crystal; case; functional; remark; result
reaction SiH2I2* → SiHI2* + H* on Si-terminated MnP-type RhSi(011) (axes b < a < c) precovered with 4.4 CH2CHCH2 per nm²; 1.58 nm² surface supercell; harmonic transition-state theory on RPBE//rev-vdW-DF2; the barrier may be too low, as DFT didn't follow the whole path; log10 of the reaction probability per collision from the gas (300 °C, if the layer doesn't block it) -25.4
H_i in a-InGaZnO4 (quench rate 270 K/ps); -; HSE06 (relaxed in HSE06); "a learned potential made the glass; the activation energy is too high, to judge by measurements"; standard deviation over samples of the long-range migration barrier from the deepest site (charge +1) 0.23 eV
SiH2(NHtBu)2 adsorbed on fluorinated rutile SnO2(110), with 4.7 terminal F and 4.7 bridging F per nm²; molecularly adsorbed at 0.58 per nm²; RPBE-D3//r2SCAN+rVV10; "not checked against measurements; the gap nearly closes, so it's sensitive to the cell and method; depends on the slab's thickness; at best metastable, as a reacted form is lower in r2SCAN+rVV10"; adsorption energy (negative if bound) -1.62 eV
amorphous indium gallium zinc oxide with an atomic ratio of In:Ga:Zn = 1:2:1; "O atom (bonded to 4 In; 3.28 Å from the defect) at an O vacancy with one H 2.3 Å away (charge -1; as H on metal; the missing O was bonded to 1 In, 2 Ga and 1 Zn; the metals nearest to the vacant site are Ga at 1.6 Å, In at 1.7 Å, Ga at 2.5 Å, Zn at 2.6 Å and In at 3.7 Å)"; r²SCAN; "such values missed their lab check; a learned potential made the glass; metals trap two of the electrons, and in HSE06 such forms are almost never as stable as charge +1"; "quadrupole coupling C_Q of ¹⁷O -1.78 MHz; field-gradient asymmetry η 0.77"